Boltzmann equation in r²SCAN+U gives MgAlCrO4 [Imma] (temperature: 600) an average frequency-normalised phonon broadening at 600 K from r2SCAN+U Boltzmann transport calculations of 1.38 % and a coherence fraction κC/κL at 600 K (r2SCAN+U, BTE) of 4.28 %.